Computed values

Q: What does RPBE//rev-vdW-DF2 give for the reaction Rh(CH2CHCH2)3* → Rh(CH2CHCH2)2* + CH2CHCH2* on Rh(111) precovered with 3.8 NH per nm² (1.57 nm² cell) (remark: any barrier to entering the layer is left out; only an estimate, as no saddle converged)?
A: The energy of the transition state relative to the gas-phase reactant is 1.18 eV.